Li2MgIn in Fm-3m by LAK (remark: not checked against measurements) => ρ₀λ product (constant mean free path approximation) 11.6 ×10⁻¹⁶ Ω m²
gaseous Ru(C5H4Me)(CO)2Cl, from the crystal with space group P21/c, 4 formula units per primitive cell by rev-vdW-DF2 => μ 6.17 D, lowest harmonic frequency ω_min 25 cm⁻¹, ⟨Ru–Cl⟩ 2.390 Å, ⟨Ru–C⟩ 2.150 Å
NiSi2 in No. 225, Re-on-Ni substitution (Re_Ni) by RPBE (remark: not checked against measurements) => relaxation volume ΔV_rel 4.4 Å³, rate of change of formation energy with (001) in-plane biaxial tensile strain -22 meV/%, strain derivative of the defect formation energy under uniaxial tension along [100] -6 meV/%
ScAl3 in No. 221, Ni-on-Al substitution (Ni_Al) by PBEsol on r2SCAN geometries (remark: not checked against measurements) => solution energy of Ni relative to bulk Ni and bulk Al -0.25 eV
regular near-interface Si-Si bond in SiO2/Si(001) after F addition (model 3), in the silicon, 1.6 Å away from interface 1 by HSE06 hybrid DFT (remark: one site in one model; the passivant doesn't stay bonded at the defect; the defect moves or rebonds away from this site; not checked against measurements) => F binding energy at fixed charge state q = +1 (free-atom reference, positive = bound) 5.47 eV, F binding energy at fixed charge state q = 0 (free-atom reference, positive = bound) 4.28 eV, E_bind (isolated F atom reference, E_F = E_VBM(Si), > 0 if bound) 4.47 eV, binding energy E_b with respect to a free F atom (E_F at Si mid-gap, E_b > 0 if bound) 4.28 eV, F binding energy with respect to the isolated atom, Fermi energy at the conduction-band edge of Si (positive if binding is favourable) 4.34 eV
isolated Re atom on a suspended pristine 1H-MoS2 monolayer, adsorbed state, 81-atom supercell of the sheet by HSE06+rVV10 on r2SCAN+rVV10 geometries => E_HOMO vs. vacuum level on the side with the atom -5.43 eV, E_LUMO − E_vac (atom side) -4.28 eV
solid Ga(C3H9As)Cl3 (C3H9As has SMILES C[As](C)C), P21/m molecular crystal with 2 formula units in the primitive unit cell by r2SCAN+rVV10//rev-vdW-DF2 (remark: the same calculation in rev-vdW-DF2 missed its lab check on differences between like compounds; melting and decomposition are ignored) => log10(p_vap/Pa) at 25 °C -3.9, log10(p_vap/Pa) at 100 °C 0.2, log10(p_vap/Pa) at 150 °C 2.1, log10(p_vap/Pa) at 200 °C 3.5, sublimation point at 1 Torr 425 K
GaEt3 adsorbed on bare C54-TiSi2(001), molecular adsorption, coverage 0.64 nm⁻² by r2SCAN+rVV10 (remark: not checked against measurements; the thin slab distorts; the surface is metastable, as it has a lower form; at best metastable, as a reacted form is lower in r2SCAN+rVV10) => binding energy to the surface (negative if bound) -2.07 eV
gas-phase dissociative ionization e⁻ + RhCp(CO)(NCMe) → RhCp(NCMe) + CO⁺ + 2 e⁻, NCMe: acetonitrile by PBE0-D3(BJ)//ωB97X-D3(BJ) (remark: not checked against measurements) => E_th (thermochemical, 0 K) 16.24 eV
gas-phase dissociation GeCl3(NEt2)⁺ → GeCl2(NEt2)⁺ + Cl by ωB97M-V//ωB97X-D3(BJ) (remark: not checked against measurements; the ion is at best metastable) => dissociation energy (T = 0 K) 2.75 eV
amorphous In-Ga oxide (In:Ga = 1:1), O atom (bonded to 1 In and 2 Ga; 1.79 Å from the defect) at interstitial H (charge +1; as a hydroxyl; nearest metals Ga at 2.4 Å, In at 2.7 Å, In at 2.8 Å, Ga at 3.1 Å and Ga at 3.3 Å) by r2SCAN meta-GGA (remark: not checked against measurements; a learned potential made the glass; without the cell's charged background, about 0.2 eV higher per unit of positive charge; with the core hole its sign may differ) => O 1s XPS binding energy shift (initial-state approximation) referenced to the mean of all O sites in the defect-free film 0.00 eV, O 1s binding energy shift without final-state effects, relative to the same atom in the absence of the defect 0.36 eV
pristine Cu(100), ordered monolayer of the thiol C12H23F3S (R-SH → RS* + ½ H2, R = 12,12,12-trifluorododecyl), molecular coverage 3.94 nm⁻², 1 per periodic cell by r2SCAN+rVV10 on rev-vdW-DF2 geometries (remark: not checked against measurements) => work function of the bare surface 4.66 eV
InAs in No. 216, slip by 1/6[11-2] on the (111) plane, glide set, p = 2×10²⁰ cm⁻³ by LDA on r2SCAN geometries (remark: not checked against measurements) => unstable stacking energy, atoms relaxed only perpendicular to the fault plane 1041 mJ/m², γ-surface energy at the full slip vector, atoms relaxed only perpendicular to the slip plane 34.2 mJ/m²
the reaction IrF* → Ir* + F* on Ir(111) precovered with 3.9 CO per nm², 1.03 nm² cell by harmonic transition-state theory on rev-vdW-DF2 (remark: this method missed its lab check on clean surfaces' barriers) => log₁₀ of the forward rate constant k_f (s⁻¹) at 200 °C -1.9, log₁₀ of the forward rate constant k_f (s⁻¹) at 300 °C 0.8, log₁₀ of the forward rate constant k_f (s⁻¹) at 400 °C 2.6
wurtzite Al0.83Sc0.17N with Lu on 4.17% of the cation sites, stress-free, one quasi-random Al38Sc8Lu2N48 cell by r2SCAN+rVV10 (remark: this method missed its lab check) => kt² 12.7 %
amorphous HfO2 with 6.7 OH per nm², N atom (bonded to N and O) of intact adsorbed N2O, coverage 0.84 per nm² by r2SCAN ΔSCF on r2SCAN+rVV10 geometries (remark: not checked against measurements; one small patch, and a learned potential made the glass; less sure, as electrons probably drifted into a level that the hole pulls down; functionals disagree widely) => core-level N 1s binding-energy shift (relative to N bonded to N and O in gaseous N2O) -2.11 eV, final-state (screening) part of the N 1s shift (relative to N bonded to N and O in gaseous N2O) -2.40 eV
loss of one Cl atom from adsorbed SiCl2CH3 to the Co(0001) surface, leaving SiClCH3* and Cl* by optB88-vdW//rev-vdW-DF2 (remark: not checked against measurements) => Δ_rE for separately adsorbed species -0.46 eV
ZnO (wurtzite), Na content 8.33% and Al content 8.33% of cation sites, σ = 0, monodomain, single SQS configuration, Zn40Na4Al4O48 by DFT-LDA (remark: the same calculation in r2SCAN+rVV10 missed its lab check) => piezoelectric modulus d33 13.9 pm/V, piezoelectric modulus d31 -6.5 pm/V, piezoelectric modulus d15 -13.3 pm/V, d33,f with in-plane substrate clamping, along c 6.74 pm/V
gaseous ZrCpMe3 by PBE0-D3(BJ) => min. d(Zr-C) (central atom–ligand) 2.233 Å, longest Zr–C distance from central atom to ligand 2.518 Å, intrinsic atomic orbital charge on the central Zr 1.45 e, atoms-in-molecules (AIM) charge of the central Zr atom 2.20 e
InGaZnO4 quenched into the amorphous state at 270 K ps⁻¹, O atom (bonded to 2 In and 2 Zn; to 2 In and 1 Zn without the defect; 3.38 Å from the defect) at an O vacancy (charge 0; the missing O was bonded to 1 In, 1 Ga and 2 Zn; nearest metals In at 1.6 Å, Zn at 1.8 Å, Ga at 2.3 Å, Zn at 2.8 Å and Ga at 3.4 Å) by LAK on r2SCAN geometries (remark: such values missed their lab check; a learned potential made the glass) => ¹⁷O quadrupolar coupling constant C_Q 2.72 MHz
reaction Rh(MeCp)(chd)(g) → Rh(s) + chd(g) + cyclo[C(CH2)CHCHCHCH](g) + 1/2 H2(g), chd: 1,3-cyclohexadiene by r2SCAN+rVV10//rev-vdW-DF2 (remark: this method missed its lab check, putting depositions too far uphill) => electronic energy change of the reaction, ΔE 1.55 eV, reaction free energy at 200 °C with each gas at 1 bar 0.23 eV, reaction free energy at 300 °C with each gas at 1 bar -0.01 eV, reaction free energy at 400 °C with each gas at 1 bar -0.24 eV
amorphous Ga-Zn-O with Ga:Zn = 1:2, O atom (bonded to 2 Ga and 1 Zn; 3.14 Å from the defect) at interstitial H (charge -1; as a hydroxyl; nearest metals Ga at 2.4 Å, Zn at 2.5 Å, Zn at 2.5 Å, Zn at 2.6 Å and Zn at 3.0 Å) by HSE06 on r2SCAN geometries (remark: such values missed their lab check; a learned potential made the glass; it may ionize in a larger cell; metals trap two of the electrons, and in HSE06 such forms are almost never as stable as charge +1) => ¹⁷O quadrupolar coupling constant C_Q 5.58 MHz
gas-phase reaction Hf(CH3O)(MeCp)2(CH3) + SiH3OH → Hf(OSiH3)(CH3O)(MeCp)(CH3) + MeCpH, second reactant: a molecular model of a lone silanol, in its smallest model; surface modeled: silica; MeCpH: 1-methylcyclopentadiene by transition-state theory with Eckart tunneling on ωB97M-V//ωB97X-D3(BJ) (remark: not checked against measurements) => log10 P_rxn (per collision, T = 100 °C, high-pressure limit) -13.3, log10 P_rxn (per collision, T = 200 °C, high-pressure limit) -11.9, log10 P_rxn (per collision, T = 300 °C, high-pressure limit) -11.0, log10 P_rxn (per collision, T = 400 °C, high-pressure limit) -10.3
the aqueous cleavage of the Ge-H bond of GeH(GeH3)(OH)-H (a cluster model of germanium) by water, 3 further explicit waters, in pure water, direct path with no adduct by LC-ωPBE-D3(BJ)/SMD//B3LYP-D4 (remark: this method missed its lab check; ωB97M-V's barriers for Ge and SiGe are far above those from measured etch rates) => Δ‡G at 25 °C (greatest increase from the reactants or any preceding local minimum) 163.3 kJ mol⁻¹, base-10 logarithm of the per-bond Eyring rate (s⁻¹) in neat water at 25 °C -15.8